DFT results

With r2SCAN+D4, we obtain for a neutral Hg vacancy (site 4 of 4) in Hg2Zn2SeTe3 (Pm) (32-atom cell) (remark: doubtful) a computed largest eigenvalue gap in the neighborhood of the Fermi level of 0.436 eV.
Calculations on GeSb4STe6 (P-3m1) with r2SCANh (remark: doubtful) yield a computed largest eigenvalue gap in the neighborhood of the Fermi level of 0.474 eV and a computed gap between the highest occupied and lowest unoccupied levels of 0.474 eV.
Calculations on a substitutional Se impurity at the Mg site in Mg2Si (Fm-3m) (on 1 of 16 sublattice sites) with TASK yield a computed largest eigenvalue gap in the neighborhood of the Fermi level of 0.205 eV and a computed gap between the highest occupied and lowest unoccupied levels of 0.205 eV. Measurements on undoped Mg2Si (antifluorite, Fm-3m) find a band gap of 0.77 eV (0 K, indirect).
Calculations on Zn substituting for Al in AlBP2 (Pmn21) (1 in 8) with r2SCAN+D4 yield a computed largest eigenvalue gap in the neighborhood of the Fermi level of 0.415 eV and a computed gap between the highest occupied and lowest unoccupied levels of 0.000 eV.